First-principles data

Compound, Space group, Case, Theory, Remark, Formation energy [eV]
CaMg2, P63/mmc, "neutral Ca vacancy, 36-atom cell, Mg-rich", PET-OMAD-S (machine-learned potential), -, 1.23
Ga8Se7S, P1, "neutral Ga vacancy (site 7 of 8), 32-atom cell, from the pure elements", PBE+D3, doubtful: it includes the strain energy of another functional's geometry, 2.28
Al2PSb, #160, "neutral V_{P} defect, 28-atom cell, from the pure elements", PBE, doubtful, 3.39
CaPbSn2, #10, "neutral V_{Sn} defect (site 3 of 4), 24-atom cell, from the pure elements", PBE, doubtful, 0.67